Simulation summary

Crystal; Case; Functional; Remark; Scatter (1σ) of the initial-state O 1s binding-energy shift among 28 sites, each averaged over the O within 4 Å of the defect, relative to the same atoms without it [eV]
In2O3 in the amorphous state; interstitial H (charge -1); DFT-r2SCAN; "not checked against measurements; a learned potential made the glass; with the core hole its sign may differ; some sites aren't minima in HSE06; some sites include a lasting rearrangement of the glass; most sites probably have a lower form"; 0.06